{"compound": "monoclinic Y₆GeS₅", "space_group": "#12", "method": "r2SCAN", "bulk modulus K [GPa]": 91}